Calculations on SnTi2O6 in C2 with PBEsol yield a shortest Ti nearest-neighbour distance of 1.803 angstrom and a maximum first-shell bond length around titanium of 1.816 angstrom. Calculations on Ti2IrPtSi4 in Pm with LDA yield a shortest Ti nearest-neighbour distance of 2.586 angstrom and a maximum first-shell bond length around titanium of 3.078 angstrom. With r2SCAN, we obtain for ZrTiO4 in P2_1/m (remark: doubtful: the cell's symmetry or starting geometry may have kept it from a lower structure) a shortest Ti nearest-neighbour distance of 1.749 angstrom and a maximum first-shell bond length around titanium of 2.043 angstrom. With PBEsol, we obtain for Ti4CN3 in C2/m a shortest Ti nearest-neighbour distance of 2.099 angstrom and a maximum first-shell bond length around titanium of 2.128 angstrom.